At the r2SCAN shifted to the HSE06 gap level, SnCuY₃S₇ [P6₃] shows a zero-frequency electronic refractive index of 2.59, a high-frequency dielectric constant of 6.71, a real part of the complex refractive index at 589 nm of 2.77, a Δn (long-wavelength limit) of 0.019, an optical birefringence at 589 nm of 0.036 and a direct-transition absorption onset at α = 1 × 10⁴ cm⁻¹ of 2.77 eV.
At the r2SCAN+rVV10 shifted to the HSE06 gap level, CH3Cl3Te [P21/c] shows a zero-frequency electronic refractive index of 1.98, a high-frequency dielectric constant of 3.92, a real part of the complex refractive index at 589 nm of 2.06, a Δn (long-wavelength limit) of 0.245, an optical birefringence at 589 nm of 0.288 and an Abbe number of 17.
At the r2SCAN+U shifted to the HSE06 gap level, Li4CuNi3O8 [C2/m] shows a zero-frequency electronic refractive index of 2.42, a high-frequency dielectric constant of 5.87, a real part of the complex refractive index at 589 nm of 2.77, a Δn (long-wavelength limit) of 0.583, an optical birefringence at 589 nm of 0.634 and a direct-transition absorption onset at α = 1 × 10⁴ cm⁻¹ of 2.29 eV.
At the r2SCAN+rVV10 shifted to the HSE06 gap level, TmPbRbCl₆ [P312] shows a zero-frequency electronic refractive index of 1.74, a high-frequency dielectric constant of 3.03, a real part of the complex refractive index at 589 nm of 1.78, a Δn (long-wavelength limit) of 0.046, an optical birefringence at 589 nm of 0.052 and an Abbe number of 30.
At the r2SCAN shifted to the HSE06 gap level, apatite-type Sr₅As₃O₁₂Cl shows a zero-frequency electronic refractive index of 1.72, a high-frequency dielectric constant of 2.95, a real part of the complex refractive index at 589 nm of 1.74, a Δn (long-wavelength limit) of 0.002, an optical birefringence at 589 nm of 0.002 and an Abbe number of 57.
According to r2SCAN shifted to the HSE06 gap, PbRb₂P₂O₇ [C2/c] has a zero-frequency electronic refractive index of 1.69, a high-frequency dielectric constant of 2.86, a real part of the complex refractive index at 589 nm of 1.71, a Δn (long-wavelength limit) of 0.020, an optical birefringence at 589 nm of 0.021 and an Abbe number of 47.
According to r2SCAN+rVV10 shifted to the HSE06 gap, RbAuTe [Pmma] has a zero-frequency electronic refractive index of 2.57, a high-frequency dielectric constant of 6.63, a real part of the complex refractive index at 589 nm of 3.32, a Δn (long-wavelength limit) of 0.864, an optical birefringence at 589 nm of 2.263 and a direct-transition absorption onset at α = 1 × 10⁴ cm⁻¹ of 1.97 eV.
According to r2SCAN shifted to the HSE06 gap, V₂ZnS₄ [Ima2] has a zero-frequency electronic refractive index of 3.17, a high-frequency dielectric constant of 10.0, a real part of the complex refractive index at 589 nm of 2.96, a Δn (long-wavelength limit) of 0.110, an optical birefringence at 589 nm of 0.977 and a direct-transition absorption onset at α = 1 × 10⁴ cm⁻¹ of 1.59 eV.
At the r2SCAN+U+rVV10 shifted to the HSE06 gap level, CrF₃·3H₂O [R3m] shows a zero-frequency electronic refractive index of 1.49, a high-frequency dielectric constant of 2.21, a real part of the complex refractive index at 589 nm of 1.50, a Δn (long-wavelength limit) of 0.059, an optical birefringence at 589 nm of 0.059 and an Abbe number of 72.
At the r2SCAN+U shifted to the HSE06 gap level, Ga₄Mn₃LaO₁₂ [Im3̄] shows a zero-frequency electronic refractive index of 2.11, a high-frequency dielectric constant of 4.44, a real part of the complex refractive index at 589 nm of 2.16, an Abbe number of 28, a direct-transition absorption onset at α = 1 × 10⁴ cm⁻¹ of 4.45 eV and a calculated onset–gap separation (E_onset − E_gap) of 0.05 eV.
According to r2SCAN+rVV10 shifted to the HSE06 gap, Ga₂SrSe₂S₂ [Cccm] has a zero-frequency electronic refractive index of 2.32, a high-frequency dielectric constant of 5.37, a real part of the complex refractive index at 589 nm of 2.42, a Δn (long-wavelength limit) of 0.221, an optical birefringence at 589 nm of 0.260 and an Abbe number of 17.
At the r2SCAN+rVV10 shifted to the HSE06 gap level, Pt₂PdRb₂S₄ [Fmmm] shows a zero-frequency electronic refractive index of 2.54, a high-frequency dielectric constant of 6.44, a real part of the complex refractive index at 589 nm of 2.80, a Δn (long-wavelength limit) of 0.071, an optical birefringence at 589 nm of 0.172 and a direct-transition absorption onset at α = 1 × 10⁴ cm⁻¹ of 1.83 eV.
According to r2SCAN+rVV10 shifted to the HSE06 gap, In₂Sr₂BaAs₄ [C2/m] has a zero-frequency electronic refractive index of 3.72, a high-frequency dielectric constant of 13.8, a real part of the complex refractive index at 589 nm of 3.57, a Δn (long-wavelength limit) of 1.339, an optical birefringence at 589 nm of 0.220 and a direct-transition absorption onset at α = 1 × 10⁴ cm⁻¹ of 0.61 eV.
According to r2SCAN shifted to the HSE06 gap + SOC, PuSrBaO₆ [P312] has a zero-frequency electronic refractive index of 2.03, a high-frequency dielectric constant of 4.12, a real part of the complex refractive index at 589 nm of 2.27, a Δn (long-wavelength limit) of 0.068, an optical birefringence at 589 nm of 0.042 and a direct-transition absorption onset at α = 1 × 10⁴ cm⁻¹ of 2.15 eV.
At the r2SCAN+U shifted to the HSE06 gap level, UTlLiBr₆ [P3̄1c] shows a zero-frequency electronic refractive index of 1.86, a high-frequency dielectric constant of 3.46, a real part of the complex refractive index at 589 nm of 1.92, a Δn (long-wavelength limit) of 0.002, an optical birefringence at 589 nm of 0.002 and an Abbe number of 19.
According to r2SCAN shifted to the HSE06 gap, In12Ga4Rh2O15 [Pmn21] has a zero-frequency electronic refractive index of 2.57, a high-frequency dielectric constant of 6.58, a real part of the complex refractive index at 589 nm of 2.91, a Δn (long-wavelength limit) of 0.171, an optical birefringence at 589 nm of 0.338 and a direct-transition absorption onset at α = 1 × 10⁴ cm⁻¹ of 2.60 eV.
According to r2SCAN+rVV10 shifted to the HSE06 gap, Na₂RbCsS₂ [P4mm] has a zero-frequency electronic refractive index of 1.89, a high-frequency dielectric constant of 3.58, a real part of the complex refractive index at 589 nm of 1.96, a Δn (long-wavelength limit) of 0.021, an optical birefringence at 589 nm of 0.023 and an Abbe number of 17.
At the r2SCAN+rVV10 shifted to the HSE06 gap level, InLuFr₂I₆ [Fm3̄m] shows a zero-frequency electronic refractive index of 2.05, a high-frequency dielectric constant of 4.22, a real part of the complex refractive index at 589 nm of 2.17, an Abbe number of 11, a direct-transition absorption onset at α = 1 × 10⁴ cm⁻¹ of 3.07 eV and a calculated onset–gap separation (E_onset − E_gap) of 0.05 eV.
At the r2SCAN shifted to the HSE06 gap level, K₂Mg(CO₃)₂ (potassium magnesium carbonate) [R3̄m] shows a zero-frequency electronic refractive index of 1.59, a high-frequency dielectric constant of 2.52, a real part of the complex refractive index at 589 nm of 1.60, a Δn (long-wavelength limit) of 0.150, an optical birefringence at 589 nm of 0.157 and an Abbe number of 74.
At the r2SCAN+rVV10 shifted to the HSE06 gap level, NH₄NbO(C₂O₄)₂·4H₂O [P2₁/m] shows a zero-frequency electronic refractive index of 1.66, a high-frequency dielectric constant of 2.75, a real part of the complex refractive index at 589 nm of 1.68, a Δn (long-wavelength limit) of 0.187, an optical birefringence at 589 nm of 0.200 and an Abbe number of 44.
According to r2SCAN+rVV10 shifted to the HSE06 gap, Li2YBiTe4 [P2/m] has a zero-frequency electronic refractive index of 3.28, a high-frequency dielectric constant of 10.8, a real part of the complex refractive index at 589 nm of 4.18, a Δn (long-wavelength limit) of 0.144, an optical birefringence at 589 nm of 0.358 and a direct-transition absorption onset at α = 1 × 10⁴ cm⁻¹ of 2.16 eV.
At the r2SCAN+U shifted to the HSE06 gap level, CoZnRb₃Cs₃O₅ [Cm] shows a zero-frequency electronic refractive index of 1.82, a high-frequency dielectric constant of 3.33, a real part of the complex refractive index at 589 nm of 1.89, a Δn (long-wavelength limit) of 0.059, an optical birefringence at 589 nm of 0.082 and a direct-transition absorption onset at α = 1 × 10⁴ cm⁻¹ of 2.97 eV.
At the r2SCAN shifted to the HSE06 gap + SOC level, BiZn₂O₆P [Pnma] shows a zero-frequency electronic refractive index of 1.93, a high-frequency dielectric constant of 3.71, a real part of the complex refractive index at 589 nm of 1.97, a Δn (long-wavelength limit) of 0.082, an optical birefringence at 589 nm of 0.095 and an Abbe number of 34.
At the r2SCAN+rVV10 shifted to the HSE06 gap level, KFrTe₅ [Cm] shows a zero-frequency electronic refractive index of 3.32, a high-frequency dielectric constant of 11.1, a real part of the complex refractive index at 589 nm of 3.99, a Δn (long-wavelength limit) of 0.611, an optical birefringence at 589 nm of 2.784 and a direct-transition absorption onset at α = 1 × 10⁴ cm⁻¹ of 1.28 eV.